Simulation summary

According to HSE06-D3(BJ)//r2SCAN+rVV10 with a ωB97M-V cluster correction, the etch step (*O)SiF3 + H2O(g) → *OH + SiF3(OH)(g) (H2O breaking the last Si-O back bond; once the site has reacted with 2 HF) on amorphous SiO2 with 1.4 free OH per nm² (at the Si that starts bonded to F at 1.56, F at 1.57, F at 1.58 and O at 1.59 Å, whose 1.59 Å bond breaks, 1.45 nm² cell) (remark: r2SCAN+rVV10 missed its lab check on barriers; a higher saddle may lie on the way; one patch of a glass that a learned potential made; one site of one small amorphous model; the surface is metastable, as it has a lower form) has an activation barrier (from the adsorbed state) of 1.15 eV, a transition-state energy (relative to the separated reactants) of 0.59 eV and a reverse barrier (from the adsorbed products) of 0.96 eV.

According to rev-vdW-DF2//r2SCAN+rVV10, the etch step (*N)2(*NH)SiH + HCl(g) → (*N)2(*NH)SiCl + H2(g) (HCl replacing H) on β-phase Si$_3$N$_4$ (0001) surface functionalized with NH$_2$ at 6.0 groups/nm² and NH at 6.0 groups/nm² (lateral cell size: 1.50 nm²) (remark: r2SCAN+rVV10 missed its lab check on barriers; a higher saddle may lie on the way; a proton is already shared or passed in the adsorbed state) has an activation barrier (from the adsorbed state) of 1.87 eV.

At the rev-vdW-DF2//r2SCAN+rVV10 level, the reaction H* + H* → H2(g) (recombinative desorption) at two bonded surface atoms (Sc-H and N-H) on otherwise clean GaN(10-10) (1.32 nm² cell) (remark: r2SCAN+rVV10 missed its lab check on barriers) shows an activation barrier of 0.75 eV, a reverse barrier (from the adsorbed products) of 0.34 eV and an overall barrier (largest rise from any state to a later one, desorption included) of 0.75 eV.

At the rev-vdW-DF2 on r2SCAN+rVV10 geometries level, the reaction Ti-O + H2S → Ti-SH + H-O of one molecule with one Ti-O bond in amorphous-phase TiO$_2$ (for one representative 2.17 Å Ti–O bond, attacked Ti coordinated by 6 O, leaving O by 3 Ti, at 102° and 112° to the breaking bond) (remark: barely checked against measurements; a learned potential made the glass; other bonds change too; probably about 0.2 eV too low, to judge by coupled cluster on molecules; the search is unsure in glasses with a metal; next to no barrier is left with zero-point energy; the attacked bond doesn't fully break) shows an activation barrier (from the molecule's lowest state beside the bond) of 0.09 eV.

According to RPBE//r2SCAN+rVV10, the reaction O-H* + O-GaEt2* → (O)2GaEt* + C2H6 (later ligand exchange; following O-H* + GaEt3 → O-GaEt2* + C2H6; the grafted Ga is bonded to two O of the surface) on amorphous InGaZnO4 with 6.9 OH per nm² (1.16 nm² cell) (remark: r2SCAN+rVV10 missed its lab check on barriers; a higher saddle may lie on the way; a lower path may exist; one patch of a glass that a learned potential made) has an activation barrier of 1.69 eV and a reverse barrier (from the adsorbed products) of 0.58 eV.

At the r2SCAN+rVV10 level, the reaction Zn(C2H5)2(g) → ZnC2H5* + C2H5* (dissociative adsorption; ZnC2H5 goes to the N atom and C2H5 to the In atom) at two bonded surface atoms (bare In and bare N) on clean InN(10-10) (1.61 nm² cell) (remark: this method missed its lab check on barriers; no saddle was found) shows an activation barrier (from the start of the path) of 0.00 eV.

At the HSE06-D3(BJ)//r2SCAN+rVV10 level, the reaction Pb (adatom) + Ge (top layer) → Pb (top layer) + Ge (adatom) (an adatom's exchange into the top layer) on adsorbate-free Ge(001)-(2×1) (2.56 nm² simulation cell) (remark: not checked against measurements) shows an activation barrier of 1.14 eV and a reverse barrier of 0.91 eV.

At the RPBE//r2SCAN+rVV10 level, the reaction Cl* + AlMe2* → AlMe2Cl (ligand's removal by a reducing agent's fragment; following AlMe2Cl → AlMe2* + Cl*; the grafted Al is bonded to four Ta of the surface) on unpassivated Ta(110) surface (1.23 nm² simulation cell) (remark: not checked against measurements; no saddle was found; the starting surface has a lower form) shows an activation barrier of 1.76 eV.